{"compound": "monoclinic ZrO2", "space_group": "P21/c", "system": "La on Zr's site next to Nb on Zr's site, charge -1, spin 1/2, about C1 symmetry, nucleus: Zr with 7 O at 2.06 to 2.27 Å, 3.4 Å from the atom with the most spin", "method": "DD-PBE0 on HSE06 geometries", "remark": "hardly checked against measurements for such a metal; the isotropic part is numerically unsure by about 3 MHz; the isotropic part lacks core polarization", "⁹¹Zr isotropic hyperfine coupling constant [MHz]": -10.9}